DFT results

formula, space group, method, frequency of the lowest Γ-point optical mode (negative values denote imaginary frequencies) [cm-1]
Co2Ni3Cu2, I4mm, PET-OMat-S (machine-learned potential), 86.21
Ba2V2O7, C2/m, GGA-PBEsol, 26.91
orthorhombic Cs₂AgCl, Cmcm, GGA-PBEsol, 17.21
TaRuCoGa, F-43m, SevenNet-0 (machine-learned potential), 75.67